Crystal & Space group & Case & Method & Bader charge of As (on the site nearest the fault plane) [e] & Shortest As-P distance (on the site nearest the fault plane) [Å] & Displacement of As off its site (on the site nearest the fault plane) [Å] & Bader charge of As (far from the fault) [e] & Shortest As-P distance (far from the fault) [Å] & Displacement of As off its site (far from the fault) [Å] \\
\hline
BP & F$\bar{4}$3m & As replacing B at the coherent twin interface with (111) twin plane, twinned by rotation, not reflection, net charge 0 & r²SCAN (VASP) & 0.1 & 2.275 & 0.05 & 0.1 & 2.284 & 0.01 \\